Computed values

HSE06 gives InAuPd2 (space group P4/mmm, no. 123) a density of electronic states g(E) within roughly 0.2 eV on either side of the Fermi level of 0.161 states/eV per atom and an average Fermi velocity of 7.545 10⁵ m/s. PBEsol gives Mn3Ti2Sc (space group P4/mmm, no. 123) a density of electronic states g(E) within roughly 0.2 eV on either side of the Fermi level of 1.070 states/eV per atom, a spin polarization around the Fermi energy of -69.83 % and a largest on-site spin moment of 1.360 μB. PBEsol gives In2Zr2Se3S3 (space group Pm) a density of electronic states g(E) within roughly 0.2 eV on either side of the Fermi level of 0.524 states/eV per atom. PBEsol predicts that MoZr7 (space group P4/mmm, no. 123) has a density of electronic states g(E) within roughly 0.2 eV on either side of the Fermi level of 1.530 states/eV per atom. HSE06 gives MoOBr2 (space group C2/m, no. 12) (+3.6% biaxial strain in the (100) plane) a density of electronic states g(E) within roughly 0.2 eV on either side of the Fermi level of 0.173 states/eV per atom. LDA predicts that NiPd2Fe4Mn (space group P4/mmm, no. 123) (+2.4% uniaxial strain along [100]) has a density of electronic states g(E) within roughly 0.2 eV on either side of the Fermi level of 0.856 states/eV per atom, a spin polarization around the Fermi energy of -42.35 % and a largest on-site spin moment of 3.104 μB. AM05 gives InPt3Sc4 (space group R-3m, no. 166) a density of electronic states g(E) within roughly 0.2 eV on either side of the Fermi level of 0.678 states/eV per atom. HSE06 predicts that CoNi3 (space group P-6m2) (+1.5% biaxial strain in the (0001) plane) (remark: doubtful: the average over energy may be far from the value at the Fermi level itself, and can even change the other way) has a density of electronic states g(E) within roughly 0.2 eV on either side of the Fermi level of 0.464 states/eV per atom. PBEsol predicts that NbWMo2 (space group Fm-3m) (on the lattice of NbWCr2) has a density of electronic states g(E) within roughly 0.2 eV on either side of the Fermi level of 0.478 states/eV per atom. PBEsol predicts that Ta4C3P (space group R-3m, no. 166) has a density of electronic states g(E) within roughly 0.2 eV on either side of the Fermi level of 0.382 states/eV per atom, a Voigt–Reuss–Hill shear modulus of 137.4 GPa, a modulus of elasticity (Hill average) of 355.6 GPa, an elastic stiffness c11 of 503.2 GPa, an elastic stiffness c12 of 148.3 GPa and an elastic stiffness c13 of 208.8 GPa. r2SCAN predicts that Ga4Ti2Er (space group I4/mmm, no. 139) (remark: doubtful) has a density of electronic states g(E) within roughly 0.2 eV on either side of the Fermi level of 0.802 states/eV per atom and a spin polarization around the Fermi energy of -15.83 %. v2-sregTM predicts that Y2CoPt (space group P4/mmm) (on the lattice of Y2CoNi) has a density of electronic states g(E) within roughly 0.2 eV on either side of the Fermi level of 0.431 states/eV per atom, an average Fermi velocity of 6.194 10⁵ m/s, a spin polarization around the Fermi energy of 31.21 % and a largest on-site spin moment of 1.233 μB. PBEsol gives Ti2PtCuAl2 (space group P-6m2) a density of electronic states g(E) within roughly 0.2 eV on either side of the Fermi level of 0.825 states/eV per atom. LDA predicts that FeRe5 (space group Cmmm, no. 65) (on the lattice of Mn5Fe) (remark: doubtful: a control may not isolate what it is meant to, or may not be quite as described) has a density of electronic states g(E) within roughly 0.2 eV on either side of the Fermi level of 0.951 states/eV per atom. HSE06 predicts that Al2PtTi (space group P21/m, no. 11) has a density of electronic states g(E) within roughly 0.2 eV on either side of the Fermi level of 0.338 states/eV per atom. optB88-vdW gives InRh6V (space group P4/mmm, no. 123) a density of electronic states g(E) within roughly 0.2 eV on either side of the Fermi level of 0.978 states/eV per atom. MS-B86bl gives distorted 1T-NbTe2 (+4.5% biaxial strain in the (010) plane) a density of electronic states g(E) within roughly 0.2 eV on either side of the Fermi level of 0.442 states/eV per atom. SCAN gives FeSi-type AlPt a density of electronic states g(E) within roughly 0.2 eV on either side of the Fermi level of 0.173 states/eV per atom. rVV10 gives C2CuN2Se2 (space group C2/m) a density of electronic states g(E) within roughly 0.2 eV on either side of the Fermi level of 0.391 states/eV per atom and a largest on-site spin moment of 0.000 μB. r²SCAN+SOC predicts that NiAs-type CrS (space group P63/mmc, no. 194) (on the lattice of NbS) has a density of electronic states g(E) within roughly 0.2 eV on either side of the Fermi level of 0.494 states/eV per atom, a largest on-site spin moment of 3.743 μB and a maximum magnitude of the site-projected orbital moment of 0.017 μB. When unstrained CrS (C2/c) is measured, the ordered moment is 3.4 μB (for Cr, 77 K). r2SCAN gives Mn2N (space group P-31m, no. 162) a density of electronic states g(E) within roughly 0.2 eV on either side of the Fermi level of 0.399 states/eV per atom, a spin polarization around the Fermi energy of -5.46 %, a Voigt–Reuss–Hill shear modulus of 118.9 GPa, a modulus of elasticity (Hill average) of 300.8 GPa, an elastic stiffness c11 of 362.8 GPa and an elastic stiffness c12 of 134.6 GPa. HSE06 gives NiAgPd3Al (space group P-6m2) (remark: doubtful) a density of electronic states g(E) within roughly 0.2 eV on either side of the Fermi level of 0.247 states/eV per atom. mBEEF gives Fe2WCSn (space group P4/mmm, no. 123) (+1% biaxial strain in the (001) plane) a density of electronic states g(E) within roughly 0.2 eV on either side of the Fermi level of 0.561 states/eV per atom, a spin polarization around the Fermi energy of -63.80 % and a largest on-site spin moment of 2.199 μB. HLE17 gives Sc5P4S (space group I4/mmm, no. 139) a density of electronic states g(E) within roughly 0.2 eV on either side of the Fermi level of 0.228 states/eV per atom.